First-principles data

According to r2SCAN, substitutional Cl on the C site in 4H-silicon carbide in P6_3mc (hexagonal C site, spin moment 0 μB in charge state +1 and 1 μB in charge state 0) (remark: the spin is unsure; a lower electronic state was found; such values missed their lab check) has an energy released on relaxing charge state +1 from the equilibrium geometry of charge state 0 to its own of 0.66 eV, a Huang–Rhys factor on the q = +1 potential energy surface, starting from the q = 0 structure of 12, an effective mode energy in charge state +1, one-dimensional +1/0 configuration coordinate of 51 meV and an effective mode energy in charge state 0, one-dimensional +1/0 configuration coordinate of 47 meV.
According to DD-r²SCAN, substitutional Zr on the Si site in quartz (silica) in P3_221 (spin-polarized, total moment 0 μB at charge state 0 and 1 μB at charge state -1) (remark: the same atoms are lower as another defect; such values missed their lab check) has an energy released on relaxing charge state 0 from the equilibrium geometry of charge state -1 to its own of 1.74 eV, a Huang–Rhys factor on the q = 0 potential energy surface, starting from the q = -1 structure of 64, an effective mode energy in charge state 0, one-dimensional 0/-1 configuration coordinate of 23 meV, an effective mode energy in charge state -1, one-dimensional 0/-1 configuration coordinate of 27 meV and an emission FWHM at 0 K for hole capture in charge state -1 of 0.62 eV.
At the r2SCAN level, a defect pair of a substitutional Au dopant and F at an interstitial site in silicon (spin-polarized, total moment 1 μB at charge state +1 and 2 μB at charge state 0) (remark: it has rearranged away from the named sites; the spin is unsure; such values missed their lab check) shows an energy released on relaxing charge state +1 from the equilibrium geometry of charge state 0 to its own of 0.06 eV, a Huang–Rhys factor on the q = +1 potential energy surface, starting from the q = 0 structure of 5.6, an effective mode energy in charge state +1, one-dimensional +1/0 configuration coordinate of 11 meV, an energy released on relaxing charge state 0 from the equilibrium geometry of charge state +1 to its own of 0.07 eV, a Huang–Rhys factor on the q = 0 potential energy surface, starting from the q = +1 structure of 7.7 and an effective mode energy in charge state 0, one-dimensional +1/0 configuration coordinate of 10 meV.
At the HSE06 level, substitutional In on the Hf site in monoclinic hafnium oxide in P2_1/c (spin-polarized, total moment 1 μB at charge state 0 and 0 μB at charge state -1) (remark: the same atoms are lower as another defect; from an extrapolated curve; such values missed their lab check) shows an energy released on relaxing charge state 0 from the equilibrium geometry of charge state -1 to its own of 1.13 eV and a Huang–Rhys factor on the q = 0 potential energy surface, starting from the q = -1 structure of 34.
At the HISS level, substitutional Rh on the Si site in beta-silicon nitride (spin state with total moment 1 μB for defect charge -2 and 0 μB for defect charge -3, metastable form of the defect at charge -2) (remark: one charge is never the lowest (negative U); the spin is unsure; a lower electronic state was found; such values missed their lab check) shows an energy released on relaxing charge state -2 from the equilibrium geometry of charge state -3 to its own of 2.03 eV and an energy released on relaxing charge state -3 from the equilibrium geometry of charge state -2 to its own of 1.15 eV.
According to HSE06, a Zn vacancy defect in monoclinic IGZO in P2/m (cation-ordered structure, total magnetic moment 1 μB for q = -1 and 0 μB for q = -2) (remark: one charge is never the lowest (negative U); such values missed their lab check) has an energy released on relaxing charge state -1 from the equilibrium geometry of charge state -2 to its own of 0.76 eV, a Huang–Rhys factor on the q = -1 potential energy surface, starting from the q = -2 structure of 21, an effective mode energy in charge state -1, one-dimensional -1/-2 configuration coordinate of 29 meV, an energy released on relaxing charge state -2 from the equilibrium geometry of charge state -1 to its own of 1.10 eV, a Huang–Rhys factor on the q = -2 potential energy surface, starting from the q = -1 structure of 28 and an effective mode energy in charge state -2, one-dimensional -1/-2 configuration coordinate of 34 meV.
According to r2SCAN, Pd on Ga's site in wurtzite GaN in P63mc (net spin 2 μB at charge +1 and 3 μB at charge 0) (remark: such values missed their lab check) has an energy released on relaxing charge state +1 from the equilibrium geometry of charge state 0 to its own of 0.34 eV, a Huang–Rhys factor on the q = +1 potential energy surface, starting from the q = 0 structure of 6.8, an effective mode energy in charge state +1, one-dimensional +1/0 configuration coordinate of 38 meV, an energy released on relaxing charge state 0 from the equilibrium geometry of charge state +1 to its own of 0.42 eV, a Huang–Rhys factor on the q = 0 potential energy surface, starting from the q = +1 structure of 8.2 and an effective mode energy in charge state 0, one-dimensional +1/0 configuration coordinate of 41 meV.
According to r2SCAN, interstitial Ir in alpha-Al2O3 in R-3c (net spin 0 μB at charge -1 and 1 μB at charge -2) (remark: the same atoms are lower as another defect; from an extrapolated curve; such values missed their lab check) has an energy released on relaxing charge state -2 from the equilibrium geometry of charge state -1 to its own of 2.36 eV.